First-principles data

When the etch step (*O)SiF3 + HF(g) → *OH + SiF4(g) (HF breaking the last Si-O back bond; once the site has reacted with 2 HF) on amorphous SiO2 with 4.1 F per nm² (at the Si that starts bonded to F at 1.56, F at 1.57, F at 1.57 and O at 1.60 Å, whose 1.60 Å bond breaks, 1.45 nm² cell) is calculated with transition-state theory on HSE06-D3(BJ)//r2SCAN+rVV10 with a CCSD(T) cluster correction (remark: r2SCAN+rVV10 missed its lab check on barriers; one patch of a glass that a learned potential made; one site of one small amorphous model; the surface is metastable, as it has a lower form), the log₁₀[r(1 Torr, 25 °C)/s⁻¹] for reaction from the gas phase (r per free site) is -13.8, the log₁₀[r(1 Torr, 250 °C)/s⁻¹] for reaction from the gas phase (r per free site) is -7.0, the log₁₀[r(1 Torr, 600 °C)/s⁻¹] for reaction from the gas phase (r per free site) is -3.3, the base-10 logarithm of the first-order rate constant in s⁻¹ for reaction of the adsorbed reactant at 25 °C is -9.2, the base-10 logarithm of the first-order rate constant in s⁻¹ for reaction of the adsorbed reactant at 250 °C is -0.4 and the base-10 logarithm of the first-order rate constant in s⁻¹ for reaction of the adsorbed reactant at 600 °C is 4.3. We ran transition-state theory on rev-vdW-DF2//r2SCAN+rVV10 on the etch step (*Ge)3GeBr + H2O(g) → (*Ge)2GeBr(OH) + *GeH (H2O breaking the Ge-Ge back bond) on Ge(111) terminated with one Br per outermost Ge atom (simulation cell with a 1.25 nm² cross-section parallel to the surface) (remark: r2SCAN+rVV10 missed its lab check on barriers) and found that its log10 of the rate of passing over the activation barrier in s⁻¹ per available site, gas reactant at 1 Torr, 25 °C is -37.5, its log10 of the rate of passing over the activation barrier in s⁻¹ per available site, gas reactant at 1 Torr, 250 °C is -20.5, its log10 of the rate of passing over the activation barrier in s⁻¹ per available site, gas reactant at 1 Torr, 600 °C is -11.3 and its log10 of the first-order rate constant in s⁻¹ for reaction of the adsorbed reactant at 25 °C is -30.6.